According to DD-r²SCANH with spin-orbit coupling, rutile HfO2 in P42/mnm, No. 136 has a computed band gap of 6.59 eV. As measured, HfO2 (phase not stated) has a band gap of 5.6 eV. At the Boltzmann equation in r²SCAN level, ZrSiO4 in I41/amd, No. 141 (temperature: 300) shows a direction-averaged lattice contribution to the thermal conductivity at 300 K from Boltzmann transport theory at the r2SCAN level of 21.54 W/(m·K), a κ_lat along the lowest-conductivity axis (T = 300 K, r²SCAN) of 20.2 W/(m·K), a ratio of κL in the most conductive direction to that in the least conductive at 300 K (Boltzmann transport, r²SCAN) of 1.20, a ⟨Γ/ω⟩ (phonon BTE, r2SCAN, 300 K) of 0.90 % and a coherence fraction κC/(κP + κC) at 300 K from r2SCAN BTE calculations of 2.00 %. As measured, it has a thermal conductivity of 5.7 W/(m K) (zircon, 293 K). According to Boltzmann equation in PET-MAD, on a structure that the potential relaxed and DFT didn't, CuTa2O6 in Pmmm (temperature: 300) has a coherence (tunnelling) conductivity normalised to total κL at 300 K (BTE, MLIP force constants) of 7.01 %, a four-phonon scattering fraction for heat-carrying phonons at 300 K (BTE, MLIP) of 6.8 %, a Λ50 at 300 K (phonon BTE, MLIP) of 26.4 nm, a lattice thermal conductivity along the a axis at 300 K from the Boltzmann transport equation with a machine learning interatomic potential of 10.56 W/(m·K), a b-axis lattice thermal conductivity at 300 K (machine-learned interatomic potential, phonon BTE) of 9.37 W/(m·K) and a κph ∥ c (300 K, BTE, ML potential) of 9.04 W/(m·K). At the r²SCAN+rVV10 level, Hf2Nb2Te in P4/nmm, No. 129 shows a mean atomic volume of 21.8 Å3/atom. According to r²SCAN+U, Be2Mn3O8 in R-3m, No. 166 has a heat of formation of -2.08 eV/atom. According to r²SCAN+rVV10, CaCo2GeO6 in R-3 has a density of 4.81 g/cm^3, an E_hull (compound itself excluded from the hull) of -6 meV atom⁻¹ and a crystal binding energy relative to isolated atoms of 5.33 eV/atom. At the DFT (r2SCAN) level, Cs3TlHf2O6 in Ama2 shows a mean atomic volume of 21.1 Å3/atom. At the DFT (PBEsol) level, the (010) surface plane of CoNi2Si6 in C2/c, No. 15 (without spin polarization) shows an E_surf of 1.66 J/m². At the DFT (r2SCAN) level, CaTiO3 in R-3, No. 148 shows a density of 3.74 g/cm^3, an E_hull (compound itself excluded from the hull) of 48 meV atom⁻¹ and a crystal binding energy relative to isolated atoms of 6.45 eV/atom. As measured, CaTiO3 (Pnma) has a density of 4 g/cm³. At the r²SCAN+U level, Nb3V5O20 in P4/n, No. 85 shows a static k value of 48.6. At the Boltzmann equation in r²SCAN level, Cr2SiO5 in I41/amd (temperature: 600) shows a ⟨Γ/ω⟩ (phonon BTE, r2SCAN, 600 K) of 2.00 % and a coherence fraction κC/(κP + κC) at 600 K from r2SCAN BTE calculations of 6.91 %. At the r²SCAN+rVV10 level, the (0001) surface of TiNb3Te3I5 in R3m (remark: may be polar) shows an E_surf of 0.48 J/m². At the DFT (r2SCAN) level, GaS in R3m, No. 160 (carriers: electrons, per-atom: 0.05) shows a r2SCAN superconducting Tc for n-type doping of 0.05 electrons/atom of 10.7 K, an anisotropic Tc at a doping of 0.05 electrons per atom (r2SCAN) of 11.0 K, an EPC constant λ at an n-type doping level of 0.05 electrons/atom (r2SCAN) of 0.96 and a r2SCAN logarithmically averaged phonon energy ħω_log with 0.05 added electrons per atom of 14.5 meV. According to DFT (r2SCAN), GaAl2C in P-3m1, No. 164 has a heat of formation of -0.03 eV/atom. At the an independent-particle absorption spectrum (r²SCAN+rVV10, shifted to HSE06's gap) level, TlInO2 in R-3m shows a computed offset of the absorption edge above Eg of 0.77 eV, a double refraction for 589 nm light of 0.214 and a real refractive index (589 nm) of 3.01. At the r²SCAN+rVV10 level, MgIn2SnAs4 in I-42m, No. 121 shows a compression modulus of 58 GPa. At the DFT (r2SCAN) level, the (102) surface of Hg2As3P in P21 shows an ionization energy of 4.86 eV. At the r²SCAN+rVV10 level, the (001) surface plane of CdIn2SiAs4 in I-42m, No. 121 shows an E_surf of 0.89 J/m². At the DFT (r2SCAN) level, the (105) surface plane of Na7SrMgPd in P4mm, No. 99 shows an E_surf of 0.30 J/m². According to r²SCAN+rVV10, Cd2Sn2As3P in C2 has a compression modulus of 60 GPa. At the r²SCAN, with independent particles level, Re3B in R-3c, No. 167 shows a 365 nm k value of the film of 3.27 and a Re(ñ) of the film at 365 nm of 3.62. According to r²SCAN+U, BaCuO2 in Cmcm, No. 63 (remark: with a line 91% as strong at 487 cm⁻¹) has a wavenumber of the most intense infrared absorption band of 408 cm-1. According to DFT (PBEsol), the (11-20) surface plane of MoZn2 in P63/mmc, No. 194 has an E_surf of 1.95 J/m². According to DFT (r2SCAN), Nd7Ru8O24 in Pm, No. 6 has a compression modulus of 197 GPa. At the phonons alone in PBEsol, with the spins held in order, at 300 K level, Ta3Mo4Re2Fe in P4/mmm, No. 123 shows a phonon-limited electrical resistivity at 300 K of 13.68 μΩ cm and an electron MFP for e-ph scattering ℓe-ph(300 K) of 13.3 nm. At the r²SCAN+U with the gap of HSE06, with independent particles level, Cu2CdO4 in P42/mmc shows a 365 nm k value of the film of 1.02 and a Re(ñ) of the film at 365 nm of 3.13. According to DFT (r2SCAN), the (001) surface plane of CdZnAs4 in Cc, No. 9 has an E_surf of 0.39 J/m². At the r²SCAN+U with independent particles and r²SCAN+U's gap, at long wavelengths level, Ti2O3 in C2/c, No. 15 shows a zero-frequency birefringence at the independent-particle level of 0.109 and a static refractive index in the independent-particle approximation of 2.62. According to DFT (r2SCAN), TaC in P63/mmc, No. 194 has a net magnetic moment μ of 0.00 Bohr magnetons per atom. According to DFT (r2SCAN), SrAs2O6 in P-31m, No. 162 has a density of 4.93 g/cm^3, an E_hull (compound itself excluded from the hull) of -93 meV atom⁻¹ and a crystal binding energy relative to isolated atoms of 4.66 eV/atom. According to DFT (r2SCAN), the (112) surface plane of PtSc6N4 in I4/mmm, No. 139 has an E_surf of 1.28 J/m². At the DD-r²SCANH with spin-orbit coupling level, Ga3Mo2Se7 in P-6 shows a computed band gap of 1.93 eV.